Compound	Case	Functional	Remark	log10 of the relative uptake rate on Mo(110) versus SiO2 at 150 °C	log10 of the relative uptake rate on Mo(110) versus SiO2 at 250 °C	log10 of the relative uptake rate on Mo(110) versus SiO2 at 350 °C
pristine Mo(110) compared to a-SiO2 with a surface OH density of 4.1 per nm²	initial uptake of bis(tert-butylimido)bis(dimethylamido)molybdenum after the inhibitor ethanol (100 Pa; a layer with a one-molecule gap in each cell wherever it stays), precursor pressure at the surface 10 Pa	transition-state theory on optB88-vdW//r2SCAN+rVV10 (no better than guessing on published processes)	r2SCAN+rVV10 missed its lab check on sticking probabilities; first steps on ideal surfaces, not a film's selectivity; one patch of a glass that a learned potential made; the slab has a lower form; this approach missed its lab check on selectivity; uptake on Mo(110) is rough; uptake on SiO2 may be too high	-28.3	-25.1	-23.1